According to r2SCAN+rVV10, a loss peak (mostly the Si-H stretch of SiH bonded to three Si) in the infrared difference spectrum (after less before, reacting groups only, field normal to the surface, 20 cm-1 line width) of the step Si-H* + MoCl5 → Si-MoCl4* + HCl on Si(100)-(2×1), with one H on each dimer atom (1.2 nm² cell) (remark: the product may have lower forms) has a harmonic wavenumber of 2161 cm-1.
At the RPBE//r2SCAN+rVV10 level, the reaction 1/2 Cl2(g) → Cl(surface) on initially bare Cu(111), after adsorbing 18.2 Cl per nm² (0.66 nm² cell) (remark: r2SCAN+rVV10 missed its lab check; a rebuilt layer, which a real surface needn't reach; r2SCAN+rVV10's magnetism here may be an artefact) shows a mean reaction energy (from zero up to this coverage) of -0.92 eV and a mean reaction energy (from 13.7 per nm² up to this coverage) of -0.59 eV.
At the DD-PBE0 on HSE06 geometries level, Co at the Ga position in indium gallium zinc oxide (P2/m) (Ga and Zn ordered in rows, charge 0, spin 2, about Cs symmetry, nucleus: Co with 5 O at 1.87 to 2.16 Å, part of the defect and with the most spin) (remark: transition-metal guests' couplings missed their lab check; the orbital term is left out, and may be large) shows an isotropic ⁵⁹Co hyperfine coupling a of -159 MHz and an axial ⁵⁹Co hyperfine coupling b (A∥ = a + 2b) of 43.9 MHz.
According to PBEsol on HSE06 geometries, the mean line of the regular O atoms inside the amorphous In3GaZn2O8 in a stack of amorphous HfO2 on amorphous In3GaZn2O8 (remark: one small model of the interface) has a standard deviation over atoms of the initial-state O 1s shift of 0.30 eV.
At the DD-PBE0 on r2SCAN+rVV10 geometries level, Al-substituted anatase TiO2 with 2 Al on the Ti sublattice and 1 vacancy on the O sublattice per 8 f.u. (most stable configuration found, cell and ions fully relaxed, P-1 symmetry) (remark: not checked against measurements; the anatase cell is partly reconstructed; a lower form of the anatase cell exists) shows a calculated band gap of 4.48 eV.
According to PBEsol ΔSCF on r2SCAN geometries, Ta at the Si position in zincblende SiGe (an ordered alloy, charge +1, atom: Si with 4 Ge at 2.42 to 3.11 Å and 1 Ta at 2.48 Å, 2.5 Å from the defect) (remark: such values missed their lab check; one k-point can split like atoms by about 0.3 eV; the frozen core may make Si's shifts 10 to 20% too large; less sure, as charge may have moved towards the hole) has a core-level Si 2p binding-energy shift (relative to the perfect crystal) of 0.18 eV.
At the PBEsol ΔSCF on r2SCAN+rVV10 geometries level, a Cl atom (in ClMoO2; bonded to Mo) of the adsorbed product of the step MoO2Cl2 → MoO2Cl* + Cl* on bare monoclinic ZrO2(-111) (coverage 0.75 per nm²) (remark: not checked against measurements; the product may have lower forms) shows a core-level Cl 2p3/2 binding-energy shift (relative to Cl bonded to Mo in gaseous MoO2Cl2) of -1.90 eV.
At the LAK + Boltzmann transport with a constant mean free path level, NaCl-type zirconium monoarsenide (r2SCAN-relaxed structure) (remark: the same calculation in r2SCAN missed its lab check; the lattice has imaginary phonons at 295 K in one or more functionals) shows an ordinary weak-field Hall coefficient at 295 K (negative if electron-like) of -1.99 ×10⁻¹⁰ m³/C.